DFT results

compound & space group & system & method & remark & result \\
\hline
AlGaInAs3 & Imm2 & - & PBEsol & - & frequency of the lowest Γ-point optical mode (negative values denote imaginary frequencies) 56.11 cm⁻¹ \\
Al2GaSbAs2 & F222 & - & r2SCAN & - & orientationally averaged effective hole mass (harmonic average) 0.178 m_0 \\
Al2In3As4P & Imm2 & - & PBE & - & avg. distance from P to its 4 NNs 2.574 angstrom \\
WGeSi(110) slab & I4mm & slab thickness = 9.3 Å & PBE & - & specific surface energy 1.92 J m⁻² \\
InBAsP & Pmn21 & (100) surface, 7.4 Å film & HSE06@PBE & - & electron affinity 3.78 eV \\
Ag3Cd & P63/mmc & (0001) surface, 7.2 Å film & revPBE & doubtful: it includes the strain energy of another functional's geometry & specific surface energy 0.43 J m⁻² \\
InGaO3 & R3c & (11-20) surface, 7.9 Å film & MACE-MPA-0 (machine-learned potential) & - & specific surface energy 1.09 J m⁻² \\
MoRuN2 & P63/mmc & - & PBE & - & formation enthalpy 0.07 eV per atom \\